First-principles data

At the r2SCAN+rVV10 level, a 3-atom Pd cluster on bare rutile TiO2(110) (lowest flat-lying form) (remark: depends on the slab's thickness) shows a shortest Pd-Pd distance within the cluster of 2.52 Å, a shortest distance to a surface O atom of 2.20 Å, a net Bader charge on the cluster of 0.42 e, a net Hirshfeld spin moment on the cluster of 1.8 μB and an adhesion energy against the free cluster frozen in this shape (positive if bound) of 3.90 eV.